formula	system	method	remark	result
carbon on oxygen's site with extra hydrogen near the interface of amorphous SiO2 on amorphous InGaZnO4, model 2	d_int = 1.9 Å (in a-InGaZnO4, from interface #1)	DFT-r2SCAN	one site in one model; includes a wider rearrangement of the stack; an unsure charge correction; not checked against measurements	binding energy E_b referenced to an isolated H atom, positive for a bound state, with the defect charge unchanged at +4 1.42 eV
P_Si with additional H near the SiO2/Si(001) interface of model 3	3.4 Å deep in Si, measured from interface 1	HISS	one site in one model; not checked against measurements	binding energy E_b referenced to an isolated H atom, positive for a bound state, with the defect charge unchanged at +1 1.07 eV; binding energy E_b referenced to an isolated H atom, positive for a bound state, with the defect charge unchanged at 0 2.33 eV; H binding energy with respect to the isolated atom, Fermi energy at the valence-band edge of Si (positive if binding is favourable) 1.85 eV; H detachment energy to a free atom (electron chemical potential at Si midgap, positive if bound) 1.66 eV; BE relative to gas-phase atomic H (E_C − E_F = 0 in Si, positive = favorable binding) 2.33 eV
N on O's site with added H near the interface of amorphous Al2O3 on β-Ga2O3(-201)	5.9 Å into the β-Ga2O3 from interface 1	DFT-HSE06	one site in one model; its depth differs with its charge; not checked against measurements	binding energy E_b referenced to an isolated H atom, positive for a bound state, with the defect charge unchanged at +1 4.43 eV; binding energy E_b referenced to an isolated H atom, positive for a bound state, with the defect charge unchanged at 0 4.26 eV; binding energy (positive if bound) relative to a free H atom (Fermi level at the VBM of β-Ga2O3) 4.43 eV; binding energy (positive if bound) relative to a free H atom (Fermi level at mid-gap of β-Ga2O3) 3.84 eV; binding energy (positive if bound) relative to a free H atom (Fermi level at the CBM of β-Ga2O3) 1.74 eV
O vacancy with added H near the amorphous HfO2/amorphous SiO2 interface	d_int = 2.7 Å (in a-HfO2, from interface #1)	HISS	one site in one model; includes a wider rearrangement of the stack; a lower structure may be missing; the passivant doesn't stay bonded at the defect; a nearby site is lower; a lower state of another sort isn't counted; not checked against measurements	energy required to remove the H atom to a free atom, with the Fermi level at the VBM of amorphous HfO2 5.51 eV; binding energy of H relative to a free H atom (positive if bound), Fermi level at midgap of amorphous HfO2 2.33 eV
Si vacancy with added H near the interface of nitrided SiO2 on 4H-SiC(11-20)	2.2 Å into the 4H-SiC from interface 1	HISS	one site in one model; not checked against measurements	binding energy E_b referenced to an isolated H atom, positive for a bound state, with the defect charge unchanged at -2 4.53 eV
nitrogen vacancy with an added hydrogen atom near the interface of SiO2 deposited on GaN(1-100)	0.5 Å from interface 1 on the GaN side	HISS	one site in one model; the defect moves or rebonds away from this site; includes a wider rearrangement of the stack; the passivant doesn't stay bonded at the defect; its depth differs with its charge; not checked against measurements	binding energy with respect to free atomic hydrogen (positive if favorable) for a Fermi level at the GaN valence band edge 3.26 eV
an O vacancy with added H near the interface of Al2O3 on GaN(0001)	1.1 Å into the amorphous Al2O3 from interface 2, the N face, (000-1), of GaN against Al2O3	HISS	one site in one model; the defect moves or rebonds away from this site; a lower structure may be missing; the passivant doesn't stay bonded at the defect; includes a wider rearrangement of the stack; its depth differs with its charge; not checked against measurements	binding energy E_b referenced to an isolated H atom, positive for a bound state, with the defect charge unchanged at +2 -0.69 eV
H-decorated V_N near the interface between Si3N4 and the polar GaN surfaces	5.1 Å inside the a-Si3N4 layer, measured from interface 1 with the Ga-face (0001) of GaN	HISS	one site in one model; includes a wider rearrangement of the stack; the carrier is trapped on other atoms nearby; the passivant doesn't stay bonded at the defect; its rebonding leaves an atom further out short of a bond; its depth differs with its charge; not checked against measurements	binding energy E_b referenced to an isolated H atom, positive for a bound state, with the defect charge unchanged at +2 4.84 eV